DFT results

[DFT-PBE] YAl₂InN₄ (space group Cmmm, No. 65) (remark: doubtful): hole mass (harmonic mean over directions) = 0.598 m_e
[DFT-PBE] Tl2Ti2AsPSe10 (space group Cm) (remark: doubtful): hole mass (harmonic mean over directions) = 1.254 m_e
[DFT-PBEsol] In2Al3Sb5 (space group Imm2): hole mass (harmonic mean over directions) = 0.282 m_e
[DFT (LDA)] Hf₂SSe₃ (space group Pm, No. 6), two-dimensional (2D) nanosheet, N = 2 layers: hole mass (harmonic mean over directions) = 0.183 m_e
[rev-vdW-DF2] Mo₂S₃Te (space group Cm, No. 8), two-dimensional (2D) nanosheet, layer number N = 1: hole mass (harmonic mean over directions) = 2.947 m_e
[DFT-PBE] YNbO₄ (space group P2/c, No. 13): hole mass (harmonic mean over directions) = 1.744 m_e
[DFT (LDA)] WTeS (space group Cm, No. 8): hole mass (harmonic mean over directions) = 0.916 m_e
[PBE+D4] Rb₄SrMgZn₂F₁₂ (space group I4/mmm, No. 139) (remark: doubtful): hole mass (harmonic mean over directions) = 1.423 m_e
[WC] InGaS₂ (space group P6₃mc, No. 186): hole mass (harmonic mean over directions) = 0.278 m_e
[AM05] Cd3SSeTe (space group Cm) (remark: doubtful): hole mass (harmonic mean over directions) = 0.181 m_e
[SCAN] GaTeCl (space group Pnnm, No. 58): hole mass (harmonic mean over directions) = 0.360 m_e
[r2SCAN+rVV10] MoTe₄Br (space group P1̄, No. 2), two-dimensional (2D) nanosheet, layer number N = 1: hole mass (harmonic mean over directions) = 0.656 m_e
[GFN1-xTB (tight binding)] SnSi₅C₆ (space group Pm, No. 6): hole mass (harmonic mean over directions) = 0.894 m_e
[DFT-r2SCAN] SnWO₅ (space group Pmc2₁, No. 26) (remark: doubtful): hole mass (harmonic mean over directions) = 2.490 m_e
[DFT (LDA)] WMoTe₄ (space group Pmma, No. 51), two-dimensional (2D) nanosheet, N = 3 layers (remark: doubtful): hole mass (harmonic mean over directions) = 0.546 m_e
[rev-vdW-DF2] GeSiO₃ (space group R3̄, No. 148): hole mass (harmonic mean over directions) = 0.592 m_e
[DFT-PBE] Na2TaNbO6 (space group C2): hole mass (harmonic mean over directions) = 2.442 m_e
[PBE+D3] BiSbI6 (space group R3), sheet, 3 layers (remark: doubtful): hole mass (harmonic mean over directions) = 5.561 m_e
[DFT (LDA)] Na₂LiSb (space group P6₃mc, No. 186): hole mass (harmonic mean over directions) = 0.268 m_e, shear modulus (Hill average) = 10.98 GPa, Young's modulus (Hill average) = 28.03 GPa, highest zone-centre vibration of the computed cell = 345.1 cm⁻¹, energy of mixing from Na3Sb and Li3Sb in the P63/mmc structure = 48.52 meV/atom, Poisson's ratio (Hill average) = 0.276
[DFT-PBE] Y₂TaNbO₈ (space group C2, No. 5): hole mass (harmonic mean over directions) = 1.832 m_e
[DFT-PBEsol] TiSnSi₂O₈ (space group P3m1, No. 156): hole mass (harmonic mean over directions) = 1.708 m_e, highest zone-centre vibration of the computed cell = 1177 cm⁻¹
[DFT (LDA)] Ge2BiSb3Te8 (space group Pm) (remark: doubtful: the gap is so narrow that the bands may be inverted): hole mass (harmonic mean over directions) = 0.151 m_e
[PBE+D3(BJ)] InGaSe₃ (space group R3m, No. 160), two-dimensional (2D) nanosheet, layer number N = 1: hole mass (harmonic mean over directions) = 0.478 m_e
[DFT (LDA)] HfGe₂Si₃N₈ (space group Cm, No. 8) (remark: doubtful): hole mass (harmonic mean over directions) = 0.744 m_e